With r²SCAN, we obtain for O in bcc Mo at the Σ = 3 symmetric tilt boundary, GB plane (112), rotation axis [1-10] (solute concentration at the boundary of 1 atom/0.73 nm²) (remark: this method missed its lab check) a min E_seg vs. interstitial solute in bulk Mo (E_seg < 0: segregation favored) of -1.60 eV.